Computed values

## tantalum cobalt silicide (Ta3Co2Si) (No. 227)
r²SCAN results
B0: 225 GPa

## La6PdGa2 intermetallic (No. 189), (10-12) slab
r²SCAN results
surface energy per unit area: 0.96 J/m^2

## Hf4GaGe (I422), (001) surface
r²SCAN results
surface energy per unit area: 2.12 J/m^2

## copper(III) oxide (Cu2O3) (No. 167)
HSE results
site magnetic moment (max.): 1.05 μ_B
magnetization: 0.00 T
energy change from FM to the most stable non-FM ordering: -52 meV per magnetic atom

## titanium oxide (Ti7O9) (No. 12)
r2SCAN+U results
ρ_calc: 4.64 g/cm^3
decomposition energy (negative if stable): 28 meV atom⁻¹

## Sr3Zn2Sn2 intermetallic (No. 71)
r²SCAN results
rigidity modulus: 26 GPa
Young's modulus of elasticity: 63 GPa

## K2MgSiS4 (No. 121)
r2SCAN+rVV10 results
B0: 33 GPa

## calcium scandium oxide (Ca5Sc2O8) (No. 12)
PBE0 results
magnetic moment: 0.00 μB per atom